According to HSE06 defect energies in mass action, 4H-SiC, doped with 10^20.5 cm⁻³ Al, grown at 2200 °C with anion share 1 has a log10 of the holes per cm³ of 19.75, a log10 of the solubility per cm³ of 20.30 and a supersaturation of 0.206 eV.